compound  symmetry  method  remark  ΔE_mix vs. Pmma VNi and Pmma VCu [meV atom⁻¹]
V₂CuNi  C2/m  PBEsol  doubtful: the cell and its end members may not have kept one structure  13.59